Computed values

rhombohedral B1 N4 P1 Si1 (R3, No. 146), neutral F at an interstitial site (F_i), 49-site supercell, all Δμ = 0 relative to the elemental phases
functional: LDA
remark: doubtful: it includes the strain energy of another functional's geometry
defect formation energy: -1.8 eV

α-CaB2H8 (Fddd, No. 70), neutral Li at an interstitial site (Li_i), 44-site supercell, all Δμ = 0 relative to the elemental phases
functional: vdW-DF-cx
remark: doubtful: it includes the strain energy of another functional's geometry
defect formation energy: 0.8 eV

trigonal Pt2 S2 Se1 Te1 (P3m1, No. 156), neutral H at an interstitial site (H_i), 36-site supercell, all Δμ = 0 relative to the elemental phases
functional: r²SCAN
remark: doubtful: it includes the strain energy of another functional's geometry
defect formation energy: 0.6 eV

hexagonal Al3 Pd5 (P63/mcm, No. 193), neutral Al self-interstitial (Al_i), Al-rich limit, 32-atom supercell
functional: r²SCAN
defect formation energy: -1.1 eV

Y2Fe3Al (R-3m), neutral O interstitial, 24-atom cell, from the pure elements
functional: PBEsol
defect formation energy: -3.3 eV

tetragonal Al1 La2 Pd3 Zn4 (P-4m2, No. 115), neutral Zn monovacancy (V_Zn) (site 2 of 3), 30-site supercell, all Δμ = 0 relative to the elemental phases
functional: r²SCAN
defect formation energy: 1.1 eV

rhombohedral Cr3 Ga1 Se8 Ti1 (R3m, No. 160), neutral antisite Ti on the Cr sublattice (Ti_Cr), 26-site supercell, all Δμ = 0 relative to the elemental phases
functional: MACE-MPA-0 (machine-learned potential)
defect formation energy: -1.6 eV

rhombohedral Sc1 Se2 Y1 (R3m, No. 160), neutral Y monovacancy (V_Y), 28-site supercell, all Δμ = 0 relative to the elemental phases
functional: PBEsol
defect formation energy: 1.8 eV

trigonal Al8 Ca1 Sr3 (P3m1, No. 156), neutral Sr monovacancy (V_Sr) (next to 12 Al and 4 Sr), 36-site supercell, all Δμ = 0 relative to the elemental phases
functional: LDA
remark: doubtful: it includes the strain energy of another functional's geometry
defect formation energy: 2.3 eV

trigonal Al1 Ba1 Ir1 O6 (P312, No. 149), neutral Ar at an interstitial site (Ar_i), 54-site supercell, all Δμ = 0 relative to the elemental phases
functional: r²SCAN
defect formation energy: 2.2 eV

tetragonal Au1 Ru2 Ti3 (P4/mmm, No. 123), neutral Au monovacancy (V_Au), 24-site supercell, all Δμ = 0 relative to the elemental phases
functional: r²SCAN
defect formation energy: 1.8 eV

orthorhombic Al2 Cu1 Ir1 (Cmme, No. 67), neutral Al monovacancy (V_Al) (14-fold site), 32-site supercell, all Δμ = 0 relative to the elemental phases
functional: r2SCAN+rVV10
defect formation energy: 3.0 eV

Sr7Bi3O2 (I4/mmm), neutral O vacancy, 24-atom cell, from the pure elements
functional: HSE06
remark: doubtful: it includes the strain energy of another functional's geometry
defect formation energy: 6.2 eV

tetragonal Cd5 Hg3 Te8 (P-4, No. 81), neutral Cd monovacancy (V_Cd) (site 2 of 4), 32-site supercell, all Δμ = 0 relative to the elemental phases
functional: HSE06
remark: doubtful: it includes the strain energy of another functional's geometry
defect formation energy: 3.3 eV

rhombohedral C4 Mo1 Ti3 (R-3m, No. 166), neutral Mo monovacancy (V_Mo), 32-site supercell, all Δμ = 0 relative to the elemental phases
functional: MACE-MPA-0 (machine-learned potential)
defect formation energy: 5.3 eV

monoclinic barium titanate (BaTiO3) (Pm, No. 6), neutral O monovacancy (V_O) (next to 1 Ti), 30-site supercell, all Δμ = 0 relative to the elemental phases
functional: WC
remark: doubtful: it includes the strain energy of another functional's geometry
defect formation energy: 5.5 eV

monoclinic Ge1 Si2 (Pm, No. 6), neutral Ge self-interstitial (Ge_i), Si-rich limit, 24-atom supercell
functional: PBEsol
remark: doubtful
defect formation energy: 2.9 eV

PdPt3Ge2 (Pmc21), neutral Pt vacancy (site 3 of 3), 24-atom cell, from the pure elements
functional: MS0
remark: doubtful: it includes the strain energy of another functional's geometry
defect formation energy: 0.3 eV

TaNb3P4 (Cm), neutral Ta-on-Nb antisite (site 2 of 3), 24-atom cell, from the pure elements
functional: MS2
remark: doubtful: it includes the strain energy of another functional's geometry
defect formation energy: 0.1 eV

Lu5Ga3O (Fmmm), neutral Lu vacancy (4-fold site), 36-atom cell, from the pure elements
functional: SevenNet-0 (machine-learned potential)
defect formation energy: 1.4 eV

trigonal Hf3 S7 Se1 Zr1 (P3m1, No. 156), neutral S monovacancy (V_S) (site 3 of 7), 36-site supercell, all Δμ = 0 relative to the elemental phases
functional: r2SCAN+D3(BJ)
defect formation energy: 3.9 eV

trigonal Au6 Ba2 Sr1 (P-31m, No. 162), neutral antisite Sr on the Ba sublattice (Sr_Ba), 27-site supercell, all Δμ = 0 relative to the elemental phases
functional: PBEsol
defect formation energy: 0.0 eV

rhombohedral Ge1 In2 O6 Zn1 (R3, No. 146), neutral Cu at an interstitial site (Cu_i), 40-site supercell, all Δμ = 0 relative to the elemental phases
functional: HSE06
remark: doubtful: it includes the strain energy of another functional's geometry
defect formation energy: 4.2 eV

monoclinic Ca1 Cl1 Fe1 O2 (C2/m, No. 12), neutral Fe monovacancy (V_Fe), 30-site supercell, all Δμ = 0 relative to the elemental phases
functional: r²SCAN
remark: not the ground state
defect formation energy: 4.4 eV

PtTa2Se6, neutral Se vacancy (site 1 of 3) in a sheet, 27-atom cell, from the pure elements
functional: r²SCAN
defect formation energy: 2.8 eV

tetragonal Ba1 Ca6 Mg2 (P4/mmm, No. 123), neutral Xe at an interstitial site (Xe_i), 36-site supercell, all Δμ = 0 relative to the elemental phases
functional: HSE06
remark: doubtful: it includes the strain energy of another functional's geometry
defect formation energy: 2.4 eV

rhombohedral Al1 Bi2 Fe1 O6 (R-3, No. 148), neutral antisite Al on the Fe sublattice (Al_Fe), 40-site supercell, all Δμ = 0 relative to the elemental phases
functional: r2SCAN+rVV10
remark: not the ground state
defect formation energy: -4.3 eV

tetragonal Au1 Cu2 Ga1 S4 (I-42m, No. 121), neutral S self-interstitial (S_i), 32-site supercell, all Δμ = 0 relative to the elemental phases
functional: PBEsol
defect formation energy: 1.2 eV

tetragonal Ag9 Ga2 Sn1 (P4/mmm, No. 123), neutral Ag monovacancy (V_Ag) (site 4 of 4), 24-site supercell, all Δμ = 0 relative to the elemental phases
functional: LDA
remark: doubtful: it includes the strain energy of another functional's geometry
defect formation energy: 0.9 eV

hexagonal Cr1 Ga1 Mg14 (P-6m2, No. 187), neutral H at an interstitial site (H_i), 32-site supercell, all Δμ = 0 relative to the elemental phases
functional: PBEsol
defect formation energy: -0.1 eV

cubic Ru1 Ti1 V2 (F-43m, No. 216), neutral antisite vanadium on the Ru sublattice, 32-site supercell, all Δμ = 0 relative to the elemental phases
functional: PBEsol
defect formation energy: 1.2 eV

WMoCuAl9 (P312), neutral Mo-on-Al antisite (site 2 of 4), 36-atom cell, from the pure elements
functional: r2SCAN+SOC
defect formation energy: -0.3 eV